Ba₃Th₂HfAs₆ (#12) | r2SCAN+rVV10 | quadrupole coupling size (Hf) 47.6 MHz | highest NQR line (Hf) 10.2 MHz
ScZrCu₂ (#63) | r2SCAN | quadrupole coupling size (Zr) 8.39 MHz | highest NQR line (Zr) 2.38 MHz
ScHfFeNi (#99) | r2SCAN | quadrupole coupling size (Hf) 578 MHz | highest NQR line (Hf) 122 MHz | field gradient Vzz (Fe) 1.22 ×10²¹ V/m² | field gradient's asymmetry (Fe) 0.86 | field gradient Vzz (Ni) -0.48 ×10²¹ V/m² | field gradient's asymmetry (Ni) 0.72
Sr₂EuTl₃ (#123) | r2SCAN | quadrupole coupling size (Eu) 32.8 MHz | highest NQR line (Eu) 9.83 MHz
Sr₂Fe₂OS₂F₂ (#139) | r2SCAN | quadrupole coupling size (S) 4.98 MHz | highest NQR line (S) 2.49 MHz | field gradient Vzz (F) 1.04 ×10²¹ V/m² | field gradient's asymmetry (F) 0.00
Pd3GaAs (Pmc21) | r2SCAN | quadrupole coupling size (As) 70.8 MHz | highest NQR line (As) 39.8 MHz
LaMnRhP2 (I-4m2) | r2SCAN | quadrupole coupling size (Mn) 15.2 MHz | highest NQR line (Mn) 4.55 MHz | field gradient Vzz (Rh) 4.64 ×10²¹ V/m² | field gradient's asymmetry (Rh) 0.20 | field gradient Vzz (P) -3.45 ×10²¹ V/m² | field gradient's asymmetry (P) 0.65
La₄MgGa₃ (#123) | r2SCAN | quadrupole coupling size (Mg) 0.742 MHz | highest NQR line (Mg) 0.223 MHz
SrMn2O6 (P-31m) | r2SCAN+U | quadrupole coupling size (Mn) 22.1 MHz | highest NQR line (Mn) 6.62 MHz | field gradient Vzz (O) -4.65 ×10²¹ V/m² | field gradient's asymmetry (O) 0.35 | quadrupole coupling size (O) 2.88 MHz | highest NQR line (O) 0.844 MHz
ZrPt₅Ga (#123) | r2SCAN | quadrupole coupling size (Ga) 2.63 MHz | highest NQR line (Ga) 1.31 MHz
Sc₂CrFe₃ (#194) | r2SCAN | quadrupole coupling size (Cr) 18.4 MHz | highest NQR line (Cr) 9.21 MHz | field gradient Vzz (Fe) -3.98 ×10²¹ V/m² | field gradient's asymmetry (Fe) 0.18
Ca₂NbPt₃Ge₄ (#115) | r2SCAN | quadrupole coupling size (Nb) 13.1 MHz | highest NQR line (Nb) 2.18 MHz
SrMg₂Cu₂ (#139) | r2SCAN | quadrupole coupling size (Mg) 0.908 MHz | highest NQR line (Mg) 0.272 MHz | field gradient Vzz (Cu) -2.57 ×10²¹ V/m² | field gradient's asymmetry (Cu) 0.00 | quadrupole coupling size (Cu) 13.7 MHz | highest NQR line (Cu) 6.83 MHz
SrLaCuTe₃ (#63) | r2SCAN+rVV10 | quadrupole coupling size (La) 5.01 MHz | highest NQR line (La) 0.999 MHz | field gradient Vzz (Cu) -0.93 ×10²¹ V/m² | field gradient's asymmetry (Cu) 0.37 | quadrupole coupling size (Cu) 4.97 MHz | highest NQR line (Cu) 2.54 MHz
Ba₂Pd₆AlGe (#12) | r2SCAN | quadrupole coupling size (Al) 16.9 MHz | highest NQR line (Al) 5.06 MHz | field gradient Vzz (Ge) -11.2 ×10²¹ V/m² | field gradient's asymmetry (Ge) 0.18 | quadrupole coupling size (Ge) 53.3 MHz | highest NQR line (Ge) 8.86 MHz
HfZrRh₂Cu₂In₂ (#115) | r2SCAN | quadrupole coupling size (Zr) 1.33 MHz | highest NQR line (Zr) 0.398 MHz | field gradient Vzz (Rh) 0.16 ×10²¹ V/m² | field gradient's asymmetry (Rh) 0.23 | field gradient Vzz (Cu) 0.27 ×10²¹ V/m² | field gradient's asymmetry (Cu) 0.93
K₂CaZr(C₂O₄)₄·8H₂O (#82) | r2SCAN+rVV10 | quadrupole coupling size (Zr) 5.58 MHz | highest NQR line (Zr) 1.68 MHz
L-SbOF (Pnma) | r2SCAN+rVV10 | quadrupole coupling size (O) 4.42 MHz | highest NQR line (O) 1.30 MHz | field gradient Vzz (F) 11.7 ×10²¹ V/m² | field gradient's asymmetry (F) 0.15
La2Ni2Al (Cmmm) | r2SCAN | quadrupole coupling size (Ni) 23.6 MHz | highest NQR line (Ni) 12.8 MHz | field gradient Vzz (Al) -2.09 ×10²¹ V/m² | field gradient's asymmetry (Al) 0.17 | quadrupole coupling size (Al) 7.42 MHz | highest NQR line (Al) 2.21 MHz
Sc₃N₂S (#164) | r2SCAN | quadrupole coupling size (S) 5.21 MHz | highest NQR line (S) 2.60 MHz
ZnGa2Te3S (P1) | r2SCAN+rVV10 | quadrupole coupling size (S) 16.9 MHz | highest NQR line (S) 8.80 MHz
YFeAl₂ (#63) | r2SCAN | quadrupole coupling size (Al) 7.92 MHz | highest NQR line (Al) 2.37 MHz
ScZrMn4 (F-43m) | r2SCAN | quadrupole coupling size (Zr) 11.4 MHz | highest NQR line (Zr) 3.43 MHz | field gradient Vzz (Mn) 0.90 ×10²¹ V/m² | field gradient's asymmetry (Mn) 0.07 | quadrupole coupling size (Mn) 7.19 MHz | highest NQR line (Mn) 2.16 MHz
K₂S₂O₇ (#15) | r2SCAN | quadrupole coupling size (S) 13.3 MHz | highest NQR line (S) 6.65 MHz